With RPBE, we obtain for Os3Ir2ZnSi4 (No. 166) (compare: mixture) a RPBE equilibrium volume of 13.34 Å³ per atom and a RPBE enthalpy of formation ΔH_f at 0 K of -0.319 eV/atom.
Calculations on Al3O4(OH) (No. 9) (compare: mixture) with RPBE yield a RPBE equilibrium volume of 8.47 Å³ per atom and a RPBE enthalpy of formation ΔH_f at 0 K of -2.438 eV/atom.
Calculations on Zr3Pt3Sb4 (No. 220) (compare: mixture) with RPBE yield a RPBE equilibrium volume of 21.72 Å³ per atom and a RPBE enthalpy of formation ΔH_f at 0 K of -0.781 eV/atom.
Calculations on BaAc3Cu2N4 (No. 38) (compare: mixture) with RPBE yield a RPBE equilibrium volume of 20.43 Å³ per atom and a RPBE enthalpy of formation ΔH_f at 0 K of -0.601 eV/atom.